HfZrO4 (HZO) (space group #7), F substituting for O, polar orthorhombic phase, Hf and Zr in alternate (001) planes, charge 0, spin 1/2, on the O site with 1 Hf and 2 Zr at a mean 2.11 Å, about C1 symmetry, nucleus: Zr with 7 O at 2.07 to 2.22 Å, 3.33 Å from the atom with the most spin by HSE06 (remark: not checked against measurements) → quadrupole coupling eQVzz/h of ⁹¹Zr 13.1 MHz, field-gradient asymmetry η 0.60
monoclinic zirconium dioxide, complex of an O vacancy and C substituting for O, charge +1, spin 1/2, on the O site with 4 Zr at a mean 2.21 Å and the O site with 3 Zr at a mean 2.09 Å, about C1 symmetry, nucleus: Zr with 5 O at 2.05 to 2.18 Å and 1 C at 2.18 Å, 2.18 Å from the atom with the most spin by DD-PBE0 on HSE06 geometries (remark: this charge is never the stable one) → quadrupole coupling eQVzz/h of ⁹¹Zr -41.7 MHz, net spin on the atom (in its Voronoi cell) 0.026 electrons